{"formula": "cubic Ta3HfC4", "sg": "#221", "xc": "GGA-PBE", "remark": "doubtful", "density of states within about 0.4 eV of the Fermi level [states/eV per atom]": 0.321}
{"formula": "GaSbTe3", "sg": "R3m", "case": "Pb substituting for Ga, 25% Pb", "xc": "PBE+D3(BJ)", "density of states within about 0.4 eV of the Fermi level [states/eV per atom]": 0.416}